Calculations on Gd-doped polar orthorhombic Hf₀.₂₅Zr₀.₇₅O₂ (Pca2₁) with Gd on 6.25% of cation sites and charge-compensating vacancies on 1.56% of O sites (zero stress, one Zr₂₃Hf₇Gd₂O₆₃ special quasirandom structure (SQS)) with r2SCAN (remark: not checked against measurements) yield a Hill average of the bulk modulus, KH of 201 GPa and a G_VRH of 99 GPa.
With r²SCAN+rVV10, we obtain for polar Pca2₁ Hf₀.₅Zr₀.₅O₂ with cation-site fractions of 6.25% Ba and 12.5% Nb (zero stress, one Hf₁₃Zr₁₃Nb₄Ba₂O₆₄ special quasirandom structure (SQS)) (remark: not checked against measurements) a Hill average of the bulk modulus, KH of 183 GPa and a G_VRH of 96 GPa.
Calculations on polar Pca2₁ ZrO₂ with cation-site fractions of 12.5% La and 6.25% Mo (zero stress, one Zr₂₆La₄Mo₂O₆₄ special quasirandom structure (SQS)) with PBEsol (remark: not checked against measurements; uncertain, as one strain is very soft) yield a Hill average of the bulk modulus, KH of 170 GPa and a G_VRH of 76 GPa.
Calculations on monoclinic (P21/c) Hf₀.₅Zr₀.₅O₂ with Se on 6.25% of the anion sites (zero stress, one Hf₁₆Zr₁₆O₆₀Se₄ special quasirandom structure (SQS)) with r²SCAN+rVV10 (remark: not checked against measurements) yield a Hill average of the bulk modulus, KH of 181 GPa and a G_VRH of 83 GPa.
Calculations on polar orthorhombic (Pca21) HfO2 with Al on 3.12% of the cation sites, Y on 3.12% of the cation sites and compensating vacancies on 1.56% of the O sites (stress-free, one quasi-random Hf30AlYO63 cell) with HSE06 (remark: not checked against measurements) yield a Hill average of the bulk modulus, KH of 200 GPa and a G_VRH of 105 GPa.
Calculations on tetragonal (P42/nmc) Hf₀.₅Zr₀.₅O₂ co-doped with 6.25 at.% Sr and 12.5 at.% Ta (cation basis) (zero stress, one Hf₁₃Zr₁₃Ta₄Sr₂O₆₄ special quasirandom structure (SQS)) with r²SCAN+rVV10 (remark: not checked against measurements; the tetragonal cell is distorted, and is tetragonal only on average) yield a Hill average of the bulk modulus, KH of 227 GPa and a G_VRH of 81 GPa.
Calculations on Tm-doped polar orthorhombic ZrO₂ (Pca2₁) with Tm on 6.25% of cation sites and charge-compensating vacancies on 1.56% of O sites (zero stress, one Zr₃₀Tm₂O₆₃ special quasirandom structure (SQS)) with r2SCAN (remark: not checked against measurements) yield a Hill average of the bulk modulus, KH of 202 GPa and a G_VRH of 98 GPa.
With HSE06, we obtain for polar orthorhombic (Pca21) ZrO2 with Ce on 12.5% of the cation sites, with the dopants filling adjacent cation planes in turn, normal to the polar phase's a axis (stress-free, Zr28Ce4O64 cell) (remark: not checked against measurements) a Hill average of the bulk modulus, KH of 201 GPa and a G_VRH of 100 GPa.
With PBEsol, we obtain for Hf₀.₅Zr₀.₅O₂:(Sc,H) in the polar Pca2₁ phase, 3.12% cation-site Sc and 1.56% anion-site H (zero stress, one Zr₁₆Hf₁₅ScO₆₃H special quasirandom structure (SQS)) (remark: not checked against measurements) a Hill average of the bulk modulus, KH of 212 GPa and a G_VRH of 106 GPa.
Calculations on carbon-doped polar orthorhombic ZrO₂ (space group Pca2_1), C on 1.56% of anion sites, compensating V_O on 1.56% of O sites (no applied stress or strain, modeled with a Zr₃₂CO₆₂ cell) with LDA (remark: not checked against measurements) yield a Hill average of the bulk modulus, KH of 230 GPa and a G_VRH of 101 GPa.
Calculations on Ho-doped polar orthorhombic HfO₂ (Pca2₁) with Ho on 18.8% of cation sites and charge-compensating vacancies on 4.69% of O sites (zero stress, one Hf₂₆Ho₆O₆₁ special quasirandom structure (SQS)) with r²SCAN+rVV10 (remark: not checked against measurements; the polar phase is strongly distorted) yield a Hill average of the bulk modulus, KH of 215 GPa and a G_VRH of 93 GPa.
With r²SCAN+rVV10, we obtain for polar orthorhombic Hf₀.₇₅Zr₀.₂₅O₂ (space group 29) with a cation-site Ge fraction of 6.25% (zero stress, one Hf₂₃Zr₇Ge₂O₆₄ special quasirandom structure (SQS)) (remark: not checked against measurements; uncertain, as one strain is very soft) a Hill average of the bulk modulus, KH of 196 GPa and a G_VRH of 101 GPa.
With r²SCAN+rVV10, we obtain for Sr-doped polar orthorhombic (Pca2_1) ZrO₂ with Sr on 3.12% of cation sites, compensating vacancies on 1.56% and uncompensated vacancies on 3.12% of the O sites (zero stress, one Zr₃₁SrO₆₁ special quasirandom structure (SQS)) (remark: not checked against measurements) a Hill average of the bulk modulus, KH of 196 GPa and a G_VRH of 96 GPa.
With PBEsol, we obtain for polar orthorhombic (Pca21) Hf0.5Zr0.5O2 with Y on 3.12% of the cation sites and P on 3.12% of the cation sites (stress-free, one quasi-random Hf15Zr15YPO64 cell) (remark: not checked against measurements) a Hill average of the bulk modulus, KH of 199 GPa and a G_VRH of 96 GPa.
With PBEsol, we obtain for Tm-doped polar orthorhombic HfO₂ (Pca2₁) with Tm on 6.25% of cation sites and charge-compensating vacancies on 1.56% of O sites (zero stress, one Hf₃₀Tm₂O₆₃ special quasirandom structure (SQS)) (remark: not checked against measurements) a Hill average of the bulk modulus, KH of 214 GPa and a G_VRH of 104 GPa.
Calculations on polar Pca2₁ HfO₂ with cation-site fractions of 3.12% Sr and 3.12% W (zero stress, one Hf₃₀SrWO₆₄ special quasirandom structure (SQS)) with HSE06 (remark: not checked against measurements) yield a Hill average of the bulk modulus, KH of 192 GPa and a G_VRH of 108 GPa.
With r²SCAN+rVV10, we obtain for m-phase HfO₂ (P21/c) containing calcium at 6.25% and tungsten at 6.25% of all cations (zero stress, one Hf₂₈Ca₂W₂O₆₄ special quasirandom structure (SQS)) (remark: not checked against measurements) a Hill average of the bulk modulus, KH of 173 GPa and a G_VRH of 96 GPa.
With r2SCAN, we obtain for Ca-doped polar orthorhombic (Pca2_1) HfO₂ with Ca on 3.12% of cation sites, compensating vacancies on 1.56% and uncompensated vacancies on 1.56% of the O sites (zero stress, one Hf₃₁CaO₆₂ special quasirandom structure (SQS)) (remark: not checked against measurements) a Hill average of the bulk modulus, KH of 213 GPa and a G_VRH of 108 GPa.
With r²SCAN+rVV10, we obtain for P21/c Hf₀.₂₅Zr₀.₇₅O₂ with 6.25% of the cations replaced by Ti (zero stress, one Zr₂₃Hf₇Ti₂O₆₄ special quasirandom structure (SQS)) (remark: not checked against measurements) a Hill average of the bulk modulus, KH of 172 GPa and a G_VRH of 93 GPa.
With r2SCAN, we obtain for polar Pca2₁ Hf₀.₅Zr₀.₅O₂ with cation-site fractions of 3.12% La and 3.12% P (zero stress, one Hf₁₅Zr₁₅LaPO₆₄ special quasirandom structure (SQS)) (remark: not checked against measurements) a Hill average of the bulk modulus, KH of 193 GPa and a G_VRH of 96 GPa.
Calculations on polar orthorhombic (Pca21) Hf0.25Zr0.75O2 with Sc on 12.5% of the cation sites and compensating vacancies on 3.12% of the O sites (stress-free, one quasi-random Zr21Hf7Sc4O62 cell) with PBEsol (remark: not checked against measurements) yield a Hill average of the bulk modulus, KH of 196 GPa and a G_VRH of 80 GPa.
Calculations on tetragonal (P42/nmc) ZrO₂ co-doped with 3.12 at.% Sr and 6.25 at.% Nb (cation basis) (zero stress, one Zr₂₉Nb₂SrO₆₄ special quasirandom structure (SQS)) with r²SCAN+rVV10 (remark: not checked against measurements) yield a Hill average of the bulk modulus, KH of 171 GPa and a G_VRH of 57 GPa.
Calculations on monoclinic (P21/c) ZrO2 with Al on 6.25% of the cation sites and H on 3.12% of the anion sites (stress-free, one quasi-random Zr30Al2O62H2 cell) with r²SCAN+rVV10 (remark: not checked against measurements) yield a Hill average of the bulk modulus, KH of 186 GPa and a G_VRH of 87 GPa.
With r²SCAN+rVV10, we obtain for m-phase Hf₀.₅Zr₀.₅O₂ (P21/c) containing zinc at 6.25% and tungsten at 6.25% of all cations (zero stress, one Hf₁₄Zr₁₄Zn₂W₂O₆₄ special quasirandom structure (SQS)) (remark: not checked against measurements) a Hill average of the bulk modulus, KH of 169 GPa and a G_VRH of 89 GPa.
With r²SCAN+rVV10, we obtain for polar orthorhombic (Pca21) Hf0.25Zr0.75O2 with La on 12.5% of the cation sites and compensating vacancies on 3.12% of the O sites (stress-free, one quasi-random Zr21Hf7La4O62 cell) (remark: not checked against measurements; the polar phase is strongly distorted) a Hill average of the bulk modulus, KH of 195 GPa and a G_VRH of 83 GPa.